Computed values

K2Ti4O9 (C2/m), (100) surface
functional: r2SCAN+rVV10
VBM depth below vacuum: 4.45 eV

Na3GeTe3(010) surface (C2/c, #15)
functional: r2SCAN+rVV10
VBM depth below vacuum: 4.14 eV

AgAlTeS (Cc), (010) surface
functional: r2SCAN+rVV10
VBM depth below vacuum: 5.68 eV

Ge2Sb2Se5(0001) surface (P-3m1, #164)
functional: r2SCAN+rVV10
VBM depth below vacuum: 5.29 eV

Zn2Si2SbP3 (C2), (001) surface
functional: r2SCAN
VBM depth below vacuum: 5.01 eV

LiCdInSe3 (P21), (101) surface
functional: r2SCAN+rVV10
VBM depth below vacuum: 6.07 eV

alpha-manganese(II) sulfide(100) surface
functional: r2SCAN+rVV10
VBM depth below vacuum: 4.94 eV

Al2SbP (P-4m2), (112) surface
functional: r2SCAN
VBM depth below vacuum: 5.31 eV

2H-CuAlO2 (P63/mmc), (10-10) surface
functional: r2SCAN
VBM depth below vacuum: 4.82 eV

nordenskiöldine (CaSn(BO3)2), (01-12)-oriented surface
functional: r2SCAN
VBM depth below vacuum: 7.68 eV

LiSrSb(210) surface (Pnma, #62)
functional: r2SCAN
VBM depth below vacuum: 4.00 eV

Nb2Pd3Se8(110) surface (Pbam, #55)
functional: r2SCAN+rVV10
VBM depth below vacuum: 5.42 eV

Sr5Bi2O2(101) surface (P4/mmm, #123)
functional: r2SCAN
VBM depth below vacuum: 3.38 eV

RhPS(100) surface (P213, #198)
functional: r2SCAN
VBM depth below vacuum: 5.24 eV

ordered Mg0.75Zn0.25Te(102) surface (I-42m, #121)
functional: r2SCAN
VBM depth below vacuum: 5.91 eV

Al2Si2O7(11-1) surface (C2/c, #15)
functional: r2SCAN+rVV10
VBM depth below vacuum: 8.34 eV

Cu2SiO3(011) surface (P212121, #19)
functional: r2SCAN
VBM depth below vacuum: 5.47 eV

orthorhombic strontium plumbate(121) surface
functional: r2SCAN
VBM depth below vacuum: 6.29 eV

TaMoO5(11-2) surface (C2/c, #15)
functional: r2SCAN+U+rVV10
VBM depth below vacuum: 7.05 eV

ordered HgSe0.5S0.5(110) surface (P-4m2, #115)
functional: r2SCAN+rVV10
VBM depth below vacuum: 5.63 eV

Ge2Te3(001) surface (C2/c, #15)
functional: r2SCAN+rVV10
VBM depth below vacuum: 5.28 eV

Bi4MgO8(001) surface (P-1, #2)
functional: r2SCAN
VBM depth below vacuum: 4.80 eV

wurtzite-derived Mg2SbN3(100) surface
functional: r2SCAN+rVV10
VBM depth below vacuum: 5.07 eV

BiSc(BO3)2 (R-3), (10-14) surface
functional: r2SCAN+rVV10
VBM depth below vacuum: 6.50 eV

Rb3NaRu2O8 (P-3m1), (11-20) surface
functional: r2SCAN
VBM depth below vacuum: 4.51 eV

Ba3Ge2B6O16(011) surface (P-1, #2)
functional: r2SCAN
VBM depth below vacuum: 6.46 eV

Sr2SiTe2Se2(10-1) surface (P21/m, #11)
functional: r2SCAN
VBM depth below vacuum: 4.36 eV

Ba2AgScO4(110) surface (P4/mmm, #123)
functional: r2SCAN
VBM depth below vacuum: 4.91 eV

NaCdGeAs2(100) surface (P-1, #2)
functional: r2SCAN
VBM depth below vacuum: 3.38 eV

ordered KTe0.5Se1.5(100) surface (P21/c, #14)
functional: r2SCAN+rVV10
VBM depth below vacuum: 5.36 eV

Ca3Ga2O6(101) surface (I4/mmm, #139)
functional: r2SCAN
VBM depth below vacuum: 5.38 eV

AlVO3(01-12) surface (R-3, #148)
functional: r2SCAN
VBM depth below vacuum: 4.27 eV